First-principles data

BeSeTeZn (space group #160) by r2SCAN (remark: without LO-TO splitting) => highest Γ-point phonon frequency 526 cm^-1
intermetallic ZrGa2 (space group #191), applied [0001]–[11-20] shear of +3% by MACE-MPA-0 (machine-learned potential) => energy difference ΔE with respect to the unstrained lattice 5.211 meV per atom, shear stress σ_s 3.166 GPa
ordered Hf0.5Zr0.5Co2 (space group #216) by TM => mean atomic volume 13.1 Å³ per atom
K3Cl2Br (space group P-3m1) by r2SCAN0 => calculated E_g (direct) 6.763 eV
intermetallic Ti3WPd2 (space group #65) by PBEsol => mean atomic volume 15.3 Å³ per atom
intermetallic LiMoOsAl (space group #216) by WC => electronic DOS in a window of about ±0.2 eV centered on the Fermi energy 0.129 states/eV per atom
intermetallic Ta5Zr (space group #65), same cell size and shape as Ta5Nb by r2SCAN => calculated band gap 0.00 eV
intermetallic HfMnAu4 (space group #123), pressure: 8 GPa by LDA => net magnetization 0.65 μB/atom
ordered Ga0.8Al0.2As (space group #82) by r2SCAN => frequency of the highest optical mode at Γ in the computed cell 350.7 cm^-1
fcc lanthanum (space group #225) by LDA => calculated band gap 0.00 eV [lab value: band gap 0 eV (fcc, a metal, no gap)]
scandium sesquisulfide (space group #12) by LDA => calculated E_g (direct) 1.080 eV [lab value: Sc2S3 (Fddd): band gap 2.78 eV]
ordered AlP0.75As0.25 (space group #38), (010) in-plane biaxial strain of -3% by r2SCAN (remark: without LO-TO splitting) => highest Γ-point phonon frequency 460 cm^-1
Al4S4TeSe (space group Imm2) by revM06 => formation energy referenced to the I41md phases of Al2S2Se and Al2S2Te 1.599 meV per atom
LuWO4 (space group P2/c), at 10 GPa by PBEsol => mean atomic volume 11.0 Å³ per atom
VRh (space group Pm-3m) by HSE06 => net magnetization 1.03 μB/atom
SnHfO3 (tin hafnium oxide) (space group #161), same cell size and shape as ZnHfO3 by PBEsol => frequency of the highest optical mode at Γ in the computed cell 973.5 cm^-1